compound & symmetry & method & θ$_D$^el [K] \\
\hline
hexagonal CsPbSb & P6$_3$mc & DFT-LDA & 140.2 \\